Calculated properties

We ran RPBE//rev-vdW-DF2 on the reaction 5 TiCpCl3(g) + 23 SiH4(g) → Ti5Si3(s) + 5 cyclo[CH(SiH3)CHCHCHCH](g) + 15 SiH3Cl(g) + 16 H2(g) (remark: this method missed its lab check, putting depositions too far uphill) and found that its ZPE-uncorrected reaction energy (electronic energies only) is 6.61 eV, its thermodynamic driving force as ΔG of reaction at 200 °C, each gas at 1 bar is 1.41 eV, its thermodynamic driving force as ΔG of reaction at 300 °C, each gas at 1 bar is 0.42 eV and its thermodynamic driving force as ΔG of reaction at 400 °C, each gas at 1 bar is -0.62 eV.
We ran TASK on r²SCAN+rVV10 geometries on a shorted capacitor of polar (Pca21) Hf0.5Zr0.5O2 (001) between Mo(110) electrodes (8 cation planes thick, ordered alloy, bcc Mo strained to fit the film, abrupt single-domain model, polarization counted from cubic fluorite, with Ta in place of the metal of the electrode's first plane at its top interface, polarized away from the top interface) (remark: not checked against measurements) and found that its internal electric field along the film normal (positive along the polarization) is 1.3 MV/cm.
When an O atom (bonded to 1 In, 1 Ga and 1 Zn; 3.45 Å from the defect) at interstitial H (charge -1; as a hydroxyl; nearest metals Zn at 2.6 Å, In at 2.7 Å, In at 3.0 Å, In at 3.1 Å and In at 3.1 Å) in amorphous In-Ga-Zn oxide (In:Ga:Zn = 2:1:1) is calculated with LAK on r²SCAN geometries (remark: such values missed their lab check; a learned potential made the glass; metals trap two of the electrons, and in HSE06 such forms are almost never as stable as charge +1; includes a lasting rearrangement of the glass), the ¹⁷O C_Q is 4.95 MHz.
When the B-Zr pair (B_Al–Zr_Al) in w-aluminium nitride (charge 0, spin 1/2, about C1 symmetry, nucleus: Al with 4 N at 1.87 to 1.94 Å, 2.89 Å from the atom with the most spin) is calculated with r²SCAN on HSE06 geometries (remark: the isotropic part lacks core polarization), the ²⁷Al isotropic hyperfine coupling constant is -2.83 MHz and the axial part b of the aluminum-27 hyperfine interaction (A∥ = A_iso + 2b) is 2.99 MHz.
We ran DD-PBE0 on HSE06 geometries on the F-W pair (F_O–W_Hf) in ordered Hf₀.₅Zr₀.₅O₂ [Pc, No. 7] (polar orthorhombic phase, Hf and Zr in alternate (001) planes, charge -1, spin 1, on the O site with 2 Hf and 1 Zr at a mean 2.11 Å, about C1 symmetry, nucleus: W with 5 O at 2.05 to 2.25 Å, 1 F at 2.32 Å and 1 Zr at 2.81 Å, part of the defect and with the most spin) (remark: transition-metal guests' couplings missed their lab check; much of the isotropic part may be the PAW potential's error; the PAW potential made test molecules' isotropic parts too large; the orbital term is left out, and may be large; the isotropic part lacks core polarization) and found that its ¹⁸³W isotropic hyperfine coupling constant is -165 MHz.
When cubic Cu1 Zn1 [Pm3̄m, No. 221] ((112)[1̄1̄1] shear loading, all other σij = 0) is calculated with r2SCAN, the lowest phonon frequency on a small supercell's q-grid at shear strain γ = 5.2% (zone-center acoustic modes omitted, negative for an unstable mode) is 0.70 THz.
When the vapor-phase ligand metathesis of InF₃ with SnCl₄ giving InClF₂ and SnCl₃F is calculated with ωB97X-D3(BJ), the interatomic distance R(In-Cl) of the newly created bond in the first product is 2.27 Å, the Mayer's bond order for the new indium-chlorine bond in the first-listed product is 1.09, the partial atomic charge (Hirshfeld) on In in product 1 is 0.87 e, the new Sn–F bond length in the second product is 1.89 Å, the Mayer bond order of the new Sn-F bond in the second product is 0.87 and the Hirshfeld charge on Sn in the second product is 0.65 e.
We ran r²SCAN+rVV10 on the etch step COF2(g) → COF (on 1 S) + F (on 1 Zn) (COF2 breaking its C-F bond) on bare zinc-blende ZnS(110) (cell area 1.22 nm²) and found that its F-C separation at the saddle point (bond broken in the reaction) is 1.79 Å and its lower bound on the imaginary frequency of the transition state is 129 cm⁻¹.